Simulation summary

formula, symmetry, theory, bulk modulus K [GPa]
ScZr₂In, "I4/mmm, No. 139", r2SCAN+rVV10, 89